Computed values

## silver bismuth telluride (AgBi$_5$Te$_8$) (No. 216)
r2SCAN+rVV10 results
B/G: 8.66
speed of longitudinal sound waves: 2.66 km/s
shear sound velocity: 0.84 km/s
average sound speed v$_{avg}$: 0.96 km/s
Θ$_D$: 85 K
minimal lattice thermal conductivity (k$_{min}$): 0.22 W/(m·K)

## Zr-Fe-Al compound Zr$_2$Fe$_3$Al (No. 194)
r²SCAN results
remark: metallic, and in good metals electrons carry most of the heat
B/G: 1.60
speed of longitudinal sound waves: 5.89 km/s
shear sound velocity: 3.44 km/s
average sound speed v$_{avg}$: 3.82 km/s
Θ$_D$: 458 K
minimal lattice thermal conductivity (k$_{min}$): 1.2 W/(m·K)

## La5AuS4 (C2/m)
r2SCAN+rVV10 results
remark: metallic, and in good metals electrons carry most of the heat
B/G: 2.32
speed of longitudinal sound waves: 4.39 km/s
shear sound velocity: 2.30 km/s
average sound speed v$_{avg}$: 2.57 km/s
Θ$_D$: 257 K
minimal lattice thermal conductivity (k$_{min}$): 0.57 W/(m·K)

## Sc8C2O (C2/m)
r²SCAN results
remark: metallic, and in good metals electrons carry most of the heat
B/G: 1.76
speed of longitudinal sound waves: 6.84 km/s
shear sound velocity: 3.89 km/s
average sound speed v$_{avg}$: 4.33 km/s
Θ$_D$: 490 K
minimal lattice thermal conductivity (k$_{min}$): 1.2 W/(m·K)

## Mg4IrPd3 (P4/mmm)
r²SCAN results
remark: metallic, and in good metals electrons carry most of the heat
B/G: 2.23
speed of longitudinal sound waves: 4.76 km/s
shear sound velocity: 2.52 km/s
average sound speed v$_{avg}$: 2.82 km/s
Θ$_D$: 338 K
minimal lattice thermal conductivity (k$_{min}$): 0.88 W/(m·K)

## Nb-Pt-Zn compound NbPt$_3$Zn$_2$ (No. 123)
r²SCAN results
remark: metallic, and in good metals electrons carry most of the heat
B/G: 2.45
speed of longitudinal sound waves: 4.63 km/s
shear sound velocity: 2.38 km/s
average sound speed v$_{avg}$: 2.67 km/s
Θ$_D$: 323 K
minimal lattice thermal conductivity (k$_{min}$): 0.87 W/(m·K)

## calcium copper silver germanide (CaCuAgGe$_2$) (No. 119)
r²SCAN results
remark: metallic, and in good metals electrons carry most of the heat
B/G: 2.19
speed of longitudinal sound waves: 4.52 km/s
shear sound velocity: 2.41 km/s
average sound speed v$_{avg}$: 2.69 km/s
Θ$_D$: 301 K
minimal lattice thermal conductivity (k$_{min}$): 0.73 W/(m·K)

## V2Ni9Cu (P4/mmm)
r²SCAN results
remark: metallic, and in good metals electrons carry most of the heat
B/G: 2.25
speed of longitudinal sound waves: 6.39 km/s
shear sound velocity: 3.37 km/s
average sound speed v$_{avg}$: 3.77 km/s
Θ$_D$: 508 K
minimal lattice thermal conductivity (k$_{min}$): 1.5 W/(m·K)

## LiS$_3$SbSr (No. 14)
r²SCAN results
B/G: 1.86
speed of longitudinal sound waves: 3.89 km/s
shear sound velocity: 2.18 km/s
average sound speed v$_{avg}$: 2.42 km/s
Θ$_D$: 248 K
minimal lattice thermal conductivity (k$_{min}$): 0.54 W/(m·K)

## Ti-Rh-In compound TiRh$_6$In$_5$ (No. 65)
r²SCAN results
remark: metallic, and in good metals electrons carry most of the heat
B/G: 2.66
speed of longitudinal sound waves: 5.00 km/s
shear sound velocity: 2.50 km/s
average sound speed v$_{avg}$: 2.81 km/s
Θ$_D$: 331 K
minimal lattice thermal conductivity (k$_{min}$): 0.87 W/(m·K)

## Ba-Sr-Pd compound Ba$_6$Sr$_3$Pd (No. 166)
r²SCAN results
remark: metallic, and in good metals electrons carry most of the heat
B/G: 1.84
speed of longitudinal sound waves: 2.29 km/s
shear sound velocity: 1.29 km/s
average sound speed v$_{avg}$: 1.43 km/s
Θ$_D$: 110 K
minimal lattice thermal conductivity (k$_{min}$): 0.18 W/(m·K)

## Ruddlesden–Popper Ba$_3$Hf$_2$S$_7$ (No. 139)
r2SCAN+rVV10 results
B/G: 1.88
speed of longitudinal sound waves: 4.75 km/s
shear sound velocity: 2.65 km/s
average sound speed v$_{avg}$: 2.95 km/s
Θ$_D$: 296 K
minimal lattice thermal conductivity (k$_{min}$): 0.64 W/(m·K)

## hafnium tin oxide (HfSnO$_4$) (No. 109)
r²SCAN results
B/G: 2.14
speed of longitudinal sound waves: 6.59 km/s
shear sound velocity: 3.53 km/s
average sound speed v$_{avg}$: 3.94 km/s
Θ$_D$: 508 K
minimal lattice thermal conductivity (k$_{min}$): 1.4 W/(m·K)

## MnO$_3$Te (No. 62)
r2SCAN+U results
B/G: 1.93
speed of longitudinal sound waves: 4.99 km/s
shear sound velocity: 2.76 km/s
average sound speed v$_{avg}$: 3.08 km/s
Θ$_D$: 389 K
minimal lattice thermal conductivity (k$_{min}$): 1.1 W/(m·K)

## yttrium titanium germanide (YTiGe) (No. 129)
r²SCAN results
remark: metallic, and in good metals electrons carry most of the heat
B/G: 1.51
speed of longitudinal sound waves: 5.60 km/s
shear sound velocity: 3.32 km/s
average sound speed v$_{avg}$: 3.68 km/s
Θ$_D$: 396 K
minimal lattice thermal conductivity (k$_{min}$): 0.89 W/(m·K)

## Ba$_2$CuO$_2$Se$_2$Zn (No. 156)
r²SCAN results
B/G: 2.42
speed of longitudinal sound waves: 3.95 km/s
shear sound velocity: 2.04 km/s
average sound speed v$_{avg}$: 2.28 km/s
Θ$_D$: 241 K
minimal lattice thermal conductivity (k$_{min}$): 0.56 W/(m·K)

## palladium tin antimonide (Pd$_4$SnSb$_{12}$) (No. 204)
r2SCAN+rVV10 results
remark: metallic, and in good metals electrons carry most of the heat
B/G: 3.24
speed of longitudinal sound waves: 3.86 km/s
shear sound velocity: 1.81 km/s
average sound speed v$_{avg}$: 2.03 km/s
Θ$_D$: 207 K
minimal lattice thermal conductivity (k$_{min}$): 0.48 W/(m·K)

## BaLaS2F (P4/nmm)
r2SCAN+rVV10 results
B/G: 3.26
speed of longitudinal sound waves: 4.14 km/s
shear sound velocity: 1.93 km/s
average sound speed v$_{avg}$: 2.18 km/s
Θ$_D$: 219 K
minimal lattice thermal conductivity (k$_{min}$): 0.51 W/(m·K)

## Pd-Pt-Ga compound PdPt$_9$Ga$_2$ (No. 123)
r²SCAN results
remark: metallic, and in good metals electrons carry most of the heat
B/G: 4.10
speed of longitudinal sound waves: 4.18 km/s
shear sound velocity: 1.79 km/s
average sound speed v$_{avg}$: 2.03 km/s
Θ$_D$: 244 K
minimal lattice thermal conductivity (k$_{min}$): 0.71 W/(m·K)

## hafnium zirconium phosphide (HfZrP) (No. 62)
r²SCAN results
remark: metallic, and in good metals electrons carry most of the heat
B/G: 1.79
speed of longitudinal sound waves: 5.13 km/s
shear sound velocity: 2.90 km/s
average sound speed v$_{avg}$: 3.23 km/s
Θ$_D$: 364 K
minimal lattice thermal conductivity (k$_{min}$): 0.87 W/(m·K)

## terbium iron carbide (Tb$_2$FeC$_4$) (No. 72)
r²SCAN results
remark: metallic, and in good metals electrons carry most of the heat
B/G: 2.21
speed of longitudinal sound waves: 5.63 km/s
shear sound velocity: 2.99 km/s
average sound speed v$_{avg}$: 3.34 km/s
Θ$_D$: 423 K
minimal lattice thermal conductivity (k$_{min}$): 1.2 W/(m·K)

## spinel CdIn$_2$S$_4$
r²SCAN results
B/G: 3.00
speed of longitudinal sound waves: 4.70 km/s
shear sound velocity: 2.26 km/s
average sound speed v$_{avg}$: 2.54 km/s
Θ$_D$: 265 K
minimal lattice thermal conductivity (k$_{min}$): 0.63 W/(m·K)
experiment: Debye temperature = 480 K (200 K, calorimetric, effective value from heat capacity at this temperature)

## Li2MgSiO4 (P21/c)
r²SCAN results
B/G: 1.85
speed of longitudinal sound waves: 7.82 km/s
shear sound velocity: 4.38 km/s
average sound speed v$_{avg}$: 4.88 km/s
Θ$_D$: 665 K
minimal lattice thermal conductivity (k$_{min}$): 1.9 W/(m·K)

## chalcopyrite-type N$_2$NaP
r²SCAN results
B/G: 1.54
speed of longitudinal sound waves: 9.16 km/s
shear sound velocity: 5.41 km/s
average sound speed v$_{avg}$: 5.99 km/s
Θ$_D$: 808 K
minimal lattice thermal conductivity (k$_{min}$): 2.3 W/(m·K)

## Sc3TiPt12 (P4/mmm)
r²SCAN results
remark: metallic, and in good metals electrons carry most of the heat
B/G: 2.22
speed of longitudinal sound waves: 4.66 km/s
shear sound velocity: 2.47 km/s
average sound speed v$_{avg}$: 2.76 km/s
Θ$_D$: 330 K
minimal lattice thermal conductivity (k$_{min}$): 0.86 W/(m·K)

## Sc-Mg-Bi compound Sc$_4$Mg$_3$Bi (No. 12)
r²SCAN results
remark: metallic, and in good metals electrons carry most of the heat
B/G: 2.03
speed of longitudinal sound waves: 4.67 km/s
shear sound velocity: 2.55 km/s
average sound speed v$_{avg}$: 2.84 km/s
Θ$_D$: 296 K
minimal lattice thermal conductivity (k$_{min}$): 0.66 W/(m·K)

## rhombohedral Lu$_6$O$_{12}$U
r²SCAN results
B/G: 2.46
speed of longitudinal sound waves: 4.96 km/s
shear sound velocity: 2.55 km/s
average sound speed v$_{avg}$: 2.86 km/s
Θ$_D$: 358 K
minimal lattice thermal conductivity (k$_{min}$): 1.0 W/(m·K)

## GeLa$_2$NiO$_6$ (No. 14)
r2SCAN+U results
B/G: 2.07
speed of longitudinal sound waves: 6.24 km/s
shear sound velocity: 3.39 km/s
average sound speed v$_{avg}$: 3.78 km/s
Θ$_D$: 494 K
minimal lattice thermal conductivity (k$_{min}$): 1.4 W/(m·K)

## B1 BaO
r2SCAN+rVV10 results
B/G: 2.08
speed of longitudinal sound waves: 4.63 km/s
shear sound velocity: 2.51 km/s
average sound speed v$_{avg}$: 2.80 km/s
Θ$_D$: 302 K
minimal lattice thermal conductivity (k$_{min}$): 0.71 W/(m·K)
experiment: longitudinal speed of sound = 4.528 km/s (rock salt, 296 K, adiabatic, Hill average of single-crystal constants, ultrasonic pulse), transverse speed of sound = 2.476 km/s (rock salt, 296 K, adiabatic, Hill average of single-crystal constants, ultrasonic pulse), Debye temperature = 370 K (rock salt, calorimetric, from very high temperature heat capacity)

## copper silicide (Cu$_3$Si) (No. 25)
r²SCAN results
remark: metallic, and in good metals electrons carry most of the heat
B/G: 2.70
speed of longitudinal sound waves: 5.54 km/s
shear sound velocity: 2.76 km/s
average sound speed v$_{avg}$: 3.09 km/s
Θ$_D$: 406 K
minimal lattice thermal conductivity (k$_{min}$): 1.2 W/(m·K)

## Ca2CrRuO6 (C2/m)
r2SCAN+U results
B/G: 2.35
speed of longitudinal sound waves: 7.67 km/s
shear sound velocity: 4.00 km/s
average sound speed v$_{avg}$: 4.47 km/s
Θ$_D$: 597 K
minimal lattice thermal conductivity (k$_{min}$): 1.8 W/(m·K)

## strontium zinc phosphide (Sr$_2$Zn$_2$P$_3$) (No. 12)
r²SCAN results
B/G: 1.43
speed of longitudinal sound waves: 5.27 km/s
shear sound velocity: 3.17 km/s
average sound speed v$_{avg}$: 3.51 km/s
Θ$_D$: 373 K
minimal lattice thermal conductivity (k$_{min}$): 0.82 W/(m·K)